LAK on r2SCAN geometries gives an In atom (bonded to 6 O; 3.86 Å from the defect) at interstitial H (charge -1; as H on metal; nearest metals In at 1.8 Å, In at 1.9 Å, Ga at 3.1 Å, Ga at 3.2 Å and Zn at 3.4 Å) in amorphous-phase InGaZnO4 (remark: such values missed their lab check, which had only other elements; a learned potential made the glass; usually not the lowest form at this charge; includes a lasting rearrangement of the glass) a ¹¹⁵In quadrupolar coupling constant C_Q of 162 MHz.